Within r2SCAN+rVV10, BaSr₃Cu₄ (P3m1) is found to have a V/N of 31.6 Å^3/atom.
RbEuZnS₃ (Cmcm) was studied in r2SCAN+rVV10, where its V/N equals 26.1 Å^3/atom.
Ag₃WCl₈ (C222) was studied in r2SCAN+U+rVV10, where its V/N equals 25.3 Å^3/atom.
Zr₂TiInC (P4/mmm) was studied in r²SCAN, where its V/N equals 17.9 Å^3/atom.